* DyNi₂O₆ [P3̄1m]: TASK computed E_g 0.40 eV
* Sc2CrN3 [I4/mmm], on the lattice of Sc2TiN3: HSE06 hybrid DFT (remark: doubtful) computed E_g 0.70 eV
* VFe₄AlSi₂ [R3̄m]: HSE06 hybrid DFT computed E_g 1.44 eV
* B1 AlN, +1% (001) biaxial strain: LC-ωPBE computed E_g 11.37 eV; vs experimental value: unstrained AlN (wurtzite, P63mc): band gap 6.2 eV (300 K, direct)
* MoO₂Cl₂ [Cc]: HSE06 hybrid DFT computed E_g 3.10 eV
* macedonite (PbTiO₃), uniaxially strained by -1% along [100]: GW (G₀W₀@PBEsol) computed E_g 3.78 eV
* TiTaWAl [Pmmm]: DFT (PBEsol) computed E_g 0.00 eV
* MgZnO2 [Pmn21], +0.8% biaxial strain in the (001) plane: r2SCAN meta-GGA computed E_g 2.30 eV; vs experimental value: Mg0.5Zn0.5O (alloy): band gap 4.5 eV (film, metastable solid solution)
* Ni2In-type CaH₂ [P6₃/mmc], starting from the Cmcm structure: SCAN+rVV10 computed E_g 1.10 eV
* Hg₃Se₂Te [Pmm2]: HSE06 hybrid DFT computed E_g 0.00 eV
* AgCu5 [P4/mmm], at 10 GPa: r2SCAN meta-GGA computed E_g 0.00 eV
* BaMoO₄ [P2₁/m]: r2SCAN meta-GGA computed E_g 4.45 eV; vs experimental value: BaMoO4 (scheelite, I41/a): optical gap 4.3 eV (powder, solid-state synthesis at 900 C, crystallite size 154 nm, UV-Vis absorption)